Simulation summary

Sr8SiBi2Te3 (C2) by r2SCAN+rVV10 -> bulk modulus B 33 GPa
Ac2C2N (C2/m) by r2SCAN+rVV10 -> surface energy of the most stable facet and termination 0.73 J/m^2, work function of the most stable termination of the lowest-energy surface 1.98 eV